Simulation summary

formula	space group	theory	result
Nb4NiGa	P4/mcc	r2SCAN meta-GGA	crystallographic density Dx 8.46 g/cm3; E_compound − E_competing phases 28 meV per atom; cohesive energy 5.78 eV/atom; density of states at the Fermi level 0.76 per eV per atom
LiYI4	P2/m	r2SCAN meta-GGA	crystallographic density Dx 4.25 g/cm3; E_compound − E_competing phases 18 meV per atom; cohesive energy 3.33 eV/atom